Calculated properties

BaGe3Mg4 (space group P4/mmm), neutral V_Mg center, calculated in a cell of 32 atoms by DFT (r2SCAN) → average DOS within approximately ±0.4 eV of the Fermi level 0.217 states/eV per atom
LaP2Y (space group P4/mmm), Gd_Y center, 1/8 substitution by hybrid DFT (HSE06) → average DOS within approximately ±0.4 eV of the Fermi level 0.056 states/eV per atom, degree of spin polarisation around E_F 3.33 %, total spin moment per cell 7.001 μB, highest spin moment of any atom 7.067 μB
Cu3AsS4 (space group Pmn21) by DFT-PBEsol → average DOS within approximately ±0.4 eV of the Fermi level 0.212 states/eV per atom
Al2InLa9 (space group P4/mmm), Y_La center (site 3 of 4), 1/18 substitution by hybrid DFT (HSE06) → average DOS within approximately ±0.4 eV of the Fermi level 0.935 states/eV per atom
CuIr4Ni3 (space group Fmm2) by DFT (LDA) → average DOS within approximately ±0.4 eV of the Fermi level 1.314 states/eV per atom
NiPt4 (space group C2/m) by DFT (r2SCAN) → average DOS within approximately ±0.4 eV of the Fermi level 0.968 states/eV per atom, degree of spin polarisation around E_F -4.99 %, highest spin moment of any atom 1.081 μB
B2Ir2Sr (space group Fddd), Al_B center, 1/12 substitution by DFT-PBEsol → average DOS within approximately ±0.4 eV of the Fermi level 0.204 states/eV per atom
Pd13Sn2 (space group P-1), neutral Pd_Sn center, calculated in a cell of 30 atoms by MGGAC → average DOS within approximately ±0.4 eV of the Fermi level 1.158 states/eV per atom
WZn6 (space group Fm-3m) by DFT (LDA) (remark: doubtful) → average DOS within approximately ±0.4 eV of the Fermi level 0.553 states/eV per atom
Y5Hf3As8 (space group R-3m) by DFT (r2SCAN) → average DOS within approximately ±0.4 eV of the Fermi level 0.298 states/eV per atom
Co3Mo2Ru3 (space group P-6m2), neutral V_Mo center (site 1 of 2), calculated in a cell of 24 atoms by HSEsol → average DOS within approximately ±0.4 eV of the Fermi level 0.511 states/eV per atom, degree of spin polarisation around E_F -7.56 %, total spin moment per cell 16.03 μB, highest spin moment of any atom 2.131 μB
AgAuBiSe3 (space group P21/m) by DFT (r2SCAN) → average DOS within approximately ±0.4 eV of the Fermi level 0.398 states/eV per atom
AgAl2Sc2 (space group P4/mbm) by DFT (LDA) → average DOS within approximately ±0.4 eV of the Fermi level 0.735 states/eV per atom
CaNbO3 (space group R3c), Ag substituting for Ca, 1 in 6 by DFT-PBEsol → average DOS within approximately ±0.4 eV of the Fermi level 0.293 states/eV per atom
Pt2Sn3 (space group P63/mmc), Al_Sn center (10-fold site), 16.7% Al substitution by optB88-vdW → average DOS within approximately ±0.4 eV of the Fermi level 0.308 states/eV per atom
Hf2Sb (space group I4/mmm), Si_Sb center, 1/16 substitution by DFT (r2SCAN) → average DOS within approximately ±0.4 eV of the Fermi level 0.656 states/eV per atom